First-principles data

F on O's site in amorphous InGaZnO4 (cooled at 3 K/ps), at an O site originally bonded to Ga at 1.85 Å, Zn at 1.97 Å, Zn at 2.14 Å, In at 2.21 Å by HISS (remark: a learned potential made the glass; not checked against measurements; one site in one model) -> Fermi level, counted upwards from the conduction band minimum, at which the ion takes two electrons and parts into a neutral O vacancy and a distant ion (charge +1) 0.55 eV
monoclinic HfO2 in P2_1/c, interstitial oxygen adjacent to an interstitial hydrogen atom (O_i–H_i), N↑ − N↓ equivalent to 1 μB at q = 0 and 0 μB at q = -1 by r²SCAN (remark: one charge is never the lowest (negative U); the host also self-traps holes; from an extrapolated curve; such barriers missed their lab check, and real ones can be far lower) -> classical hole capture barrier at charge -1 from the configuration coordinate diagram 0.01 eV, Marcus barrier height for hole trapping at the defect with charge -1 0.03 eV